Computed values

intermetallic CaTl3 (Pm-3m, no. 221) by r2SCAN + Boltzmann transport with electron-phonon scattering (remark: this method missed its lab check) -> phonon-limited resistivity at 295 K 18.0 μΩ cm, electron mean free path at 295 K, as ρλ over the phonon-limited resistivity 5.62 nm
Cl⁻ production by DEA to gas-phase AlCl2(OH2) with AlCl(OH2) as the neutral fragment by r2SCAN-D4//ωB97X-D3(BJ) (remark: not checked against measurements) -> thermochemical threshold energy at 0 K 0.28 eV
the reaction Al(acac)(CH3)* → Al(acac)* + CH3* on Al/Co-terminated CoAl(110), acac: acetylacetonate by harmonic transition-state theory on optB88-vdW//rev-vdW-DF2 (remark: the same calculation in rev-vdW-DF2 missed its lab check on barriers) -> log10 of the backward rate constant in s⁻¹ (300 °C, per site at unit coverages) 9.4
F-covered Au(111) (0.9 F atoms per nm² on the terrace), etch step *Au + *F → AuF(g) (the Au is an adatom, and takes F from the terrace), 1.16 nm² cell by r2SCAN+rVV10 -> Au-F distance at the transition state (a bond that the reaction forms) 2.70 Å, Au-F distance at the transition state (a bond that the reaction breaks, shorter of two) 2.20 Å, Au-F distance at the transition state (a bond that the reaction breaks, longer of two) 2.71 Å, lower bound on the transition state's imaginary frequency 79 cm-1